DFT results

| crystal | case | theory | result |
|---|---|---|---|
| the third transition state in the aqueous cleavage of the Ge-Sn bond of GeF3-SnH3 (a cluster model of GeSn) by OH⁻ | 3 further explicit waters, etchant at 1 mol/L, associative path; at this point: H transfer | ωB97M-V/SMD//B3LYP-D4 | intrinsic atomic orbital charge on the central Ge 1.87 e; intrinsic atomic orbital charge on the leaving Sn -0.08 e |
| first intermediate in the aqueous oxidation of the Ge-Ge bond of GeF3-GeH3 (a cluster model of germanium) by peracetic acid | 3 further explicit waters, etchant at 1 mol/L, multistep oxidation; at this point: with the bond broken and nothing in its place | ωB97M-V/SMD//B3LYP-D4 | intrinsic atomic orbital charge on the central Ge 1.02 e; intrinsic atomic orbital charge on the leaving Ge 0.83 e |